We ran hybrid DFT (HSE06) on a Ga vacancy with added H near the interface of amorphous SiO2 on amorphous InGaZnO4 (2.6 Å into the amorphous InGaZnO4 from interface 1) (remark: one site in one model; includes a wider rearrangement of the stack; not checked against measurements) and found that its binding energy (positive if bound) relative to a free H atom (charge +1 before and after) is 5.24 eV, its binding energy (positive if bound) relative to a free H atom (charge -1 before and after) is 4.35 eV, its binding energy (positive if bound) relative to a free H atom (charge -2 before and after) is 4.96 eV, its binding energy (positive if bound) relative to a free H atom (Fermi level at mid-gap of amorphous InGaZnO4) is 4.89 eV and its binding energy (positive if bound) relative to a free H atom (Fermi level at the CBM of amorphous InGaZnO4) is 3.76 eV. We ran DFT (r2SCAN) on oxygen-vacancy–hydrogen complex near the interface of an amorphous Al$_{2}$O$_{3}$ film on amorphous InGaZnO$_{4}$ (1.2 Å into the amorphous Al2O3 from interface 1) (remark: one site in one model; includes a wider rearrangement of the stack; the passivant doesn't stay bonded at the defect; not checked against measurements) and found that its binding energy (positive if bound) relative to a free H atom (charge +1 before and after) is 3.45 eV. We ran DFT (r2SCAN) on oxygen-vacancy–hydrogen complex near the interface of an amorphous Al$_{2}$O$_{3}$ film on amorphous InGa$_{3}$Zn$_{2}$O$_{8}$ (0.7 Å into the amorphous Al2O3 from interface 1) (remark: one site in one model; includes a wider rearrangement of the stack; not checked against measurements) and found that its binding energy (positive if bound) relative to a free H atom (charge +1 before and after) is 4.20 eV. We ran DFT (r2SCAN) on Hf on Zn's site with added H near the interface of amorphous Al2O3 on amorphous InGaZn4O7 (2.3 Å into the amorphous InGaZn4O7 from interface 1) (remark: one site in one model; not checked against measurements) and found that its binding energy (positive if bound) relative to a free H atom (charge +2 before and after) is -0.02 eV, its binding energy (positive if bound) relative to a free H atom (Fermi level at the VBM of amorphous InGaZn4O7) is 3.82 eV, its binding energy (positive if bound) relative to a free H atom (Fermi level at mid-gap of amorphous InGaZn4O7) is 3.16 eV and its binding energy (positive if bound) relative to a free H atom (Fermi level at the CBM of amorphous InGaZn4O7) is 2.50 eV.